Simulation summary

Crystal, Symmetry, Case, Method, Remark, Result
trigonal MgO8Zn7, "P3m1, No. 156", -, a switching path (energies and Berry phases in r2SCAN+rVV10), -, intrinsic ferroelectric switching field E_sw 19.7 MV/cm
orthorhombic Al2La3, "Imm2, No. 44", -, r2SCAN meta-GGA, -, volume 29.3 Å³ per atom
tetragonal Cu2GeMgTe4, "I-42m, No. 121", -, r2SCANh, -, volume 28.3 Å³ per atom
orthorhombic Ca3Ga4O9, "Cmm2, No. 35", -, TASK, -, TASK-calculated energy separation between the lowest direct gap and the fundamental gap 0.00 eV
monoclinic Mg3O6W, "P21/c, No. 14", -, r2SCAN meta-GGA, -, formation energy -2.72 eV per atom
tetradymite (Bi2STe2), "R-3m, No. 166", -, phonons at Γ and the response to a field (r2SCAN+rVV10), -, AMSET input static dielectric constant ε_0 59.8; effective polar-optical-phonon (POP) energy 23 meV
BaSr3Ti4O12, P4/mmm, -, HSE06 hybrid DFT, without LO-TO splitting, top zone-centre optical mode 786 1/cm
orthorhombic AlGaO4Zn, "Imma, No. 74", -, r2SCAN meta-GGA, -, volume 9.9 Å³ per atom
Na3Ti8O16, Pm, -, "Meep, on r2SCAN", -, wire-grid polarizer extinction ratio at 248 nm 32.1 dB; wire-grid transmittance T at λ = 248 nm 45 %
orthorhombic BiSc3Te2, "Immm, No. 71", -, r2SCAN meta-GGA, -, "electrical resistivity due to phonon scattering at room temperature in the direction of highest conductivity, calculated with r²SCAN 39.60 μΩ-cm"
tetragonal Cd2Mg2Se3Te, "P-4m2, No. 115", -, DD-r2SCANH with spin-orbit coupling, -, calculated band gap 2.39 eV
tetragonal GdPt3Si, "P4mm, No. 99", (110) slab, r2SCAN+rVV10, -, E_vac − E_F 4.27 eV